First-principles data

Crystal & Symmetry & Theory & Remark & Result \\
\hline
Zn$_2$Ga$_3$Y$_3$N$_2$ & No. 166 & PET-OMat-S (machine-learned potential) & - & lowest zone-center optical phonon frequency (negative if imaginary) -64.61 cm^-1 \\
AgMn$_2$Hf$_3$ & No. 123 & vdW-DF2 & - & density of electronic states g(E) within roughly 0.2 eV on either side of the Fermi level 0.755 states/eV per atom \\
PdTi$_2$S$_6$ & No. 2 & rev-vdW-DF2 & doubtful: the gap is so narrow that the bands may be inverted & directional harmonic mean hole mass ⟨1/m$_h$*⟩⁻¹ 0.959 m₀ \\
Ge$_2$TiTe$_4$ & No. 12 & HSE06 & - & theoretical electronic band gap 0.00 eV \\